First-principles data

## amorphous Si0.38Al0.32Mg0.3O1.54
DFT (r2SCAN) results
remark: a learned potential made the glass
ΔE_f: -2.991 eV per atom

## amorphous Sn74Si11W8In7 oxide
r²SCAN with HSE06's shift results
remark: a learned potential made the glass
calculated optical band gap (Tauc): 3.02 eV
n at 633 nm: 2.002

## amorphous Si94B6 oxide
DFT (r2SCAN) results
remark: a learned potential made the glass
ε_s: 3.73

## amorphous Si0.89N0.11 (ρ = 2.247 g/cm³)
r²SCAN+rVV10 results
remark: a learned potential made the glass
Young's modulus E: 116 GPa
CN_avg: 3.84
average bond length d_avg: 2.279 Å
energy of formation: 0.0837 eV per atom
calculated pressure: -3.0 GPa

## amorphous Zr0.73Y0.27OxNy (N/(N+O) = 0.24)
DFT (r2SCAN) results
remark: a learned potential made the glass
ε_s: 23.1

## amorphous Si0.59B0.24Al0.17O1.795
r²SCAN with HSE06's shift results
remark: a learned potential made the glass
calculated optical band gap (Tauc): 7.38 eV
n at 633 nm: 1.476

## amorphous Ge28Se10Te62
r²SCAN with HSE06's shift results
remark: a learned potential made the glass; this method failed a lab check: Tauc gap, between like materials
calculated optical band gap (Tauc): 0.663 eV

## amorphous As16Ge6Te78
r²SCAN+rVV10 results
remark: a learned potential made the glass
mass density (ρ): 5.490 g/cm3
Young's modulus E: 18.1 GPa
CN_avg: 2.41
average bond length d_avg: 2.728 Å
energy of formation: 0.111 eV per atom

## amorphous Al0.56Sc0.28Hf0.16O1.58
r²SCAN with HSE06's shift results
remark: a learned potential made the glass
calculated optical band gap (Tauc): 5.79 eV
n at 633 nm: 1.872

## amorphous Hf58W23Al19 oxide
r²SCAN with HSE06's shift results
remark: a learned potential made the glass
calculated optical band gap (Tauc): 4.36 eV
n at 633 nm: 2.010

## amorphous Ge10Sb36Te54
r²SCAN+rVV10 results
remark: a learned potential made the glass
mass density (ρ): 5.778 g/cm3
Young's modulus E: 21.8 GPa
CN_avg: 2.77
average bond length d_avg: 2.847 Å
energy of formation: 0.0253 eV per atom

## amorphous Zr0.58Hf0.42OxNy (N/(N+O) = 0.2)
r²SCAN with HSE06's shift results
remark: a learned potential made the glass
calculated optical band gap (Tauc): 3.73 eV
n at 633 nm: 2.322

## amorphous Si0.5Te0.5O2
DFT (r2SCAN) results
remark: a learned potential made the glass
ε_s: 11.7

## amorphous Si0.66Al0.17Y0.17OxNy (N/(N+O) = 0.22)
r²SCAN+rVV10 results
remark: a learned potential made the glass
mass density (ρ): 3.160 g/cm3
Young's modulus E: 121 GPa
average cation coordination number: 4.45
average bond length d_avg: 1.857 Å
energy of formation: -2.68 eV per atom

## amorphous Al0.47Si0.31Hf0.22O1.765
r²SCAN+rVV10 results
remark: a learned potential made the glass
mass density (ρ): 4.458 g/cm3
Young's modulus E: 119 GPa
average cation coordination number: 4.75
average bond length d_avg: 1.846 Å
energy of formation: -3.22 eV per atom

## amorphous H36N19O5Si40 (ρ = 2.348 g/cm³)
r²SCAN+rVV10 results
remark: a learned potential made the glass
Young's modulus E: 103 GPa
average bond length d_avg: 1.922 Å
energy of formation: -0.468 eV per atom
calculated pressure: 5.6 GPa

## amorphous Hf0.57Al0.23Zr0.13La0.07OxNy (N/(N+O) = 0.12)
r²SCAN with HSE06's shift results
remark: a learned potential made the glass
calculated optical band gap (Tauc): 4.22 eV
n at 633 nm: 2.123

## amorphous Sn0.76Mg0.24O1.76
DFT (r2SCAN) results
remark: a learned potential made the glass
ε_s: 14.0

## amorphous Ge27S33Te40
DFT (r2SCAN) results
remark: a learned potential made the glass
ε_s: 14.4

## amorphous Zn0.46In0.26Hf0.15Ga0.13O1.345
r²SCAN+rVV10 results
remark: a learned potential made the glass
mass density (ρ): 6.754 g/cm3
Young's modulus E: 114 GPa
average cation coordination number: 4.96
average bond length d_avg: 2.052 Å
energy of formation: -2.09 eV per atom

## amorphous Hf0.51Al0.26Ti0.23O1.87
r²SCAN with HSE06's shift results
remark: a learned potential made the glass
calculated optical band gap (Tauc): 4.38 eV
n at 633 nm: 2.061

## amorphous Hf0.77Si0.23O2
DFT (r2SCAN) results
remark: a learned potential made the glass
ε_s: 14.7

## amorphous Ge39As26Se35
DFT (r2SCAN) results
remark: a learned potential made the glass
ε_s: 16.3

## amorphous Si78Ca22 oxide
DFT (r2SCAN) results
remark: a learned potential made the glass
ε_s: 5.65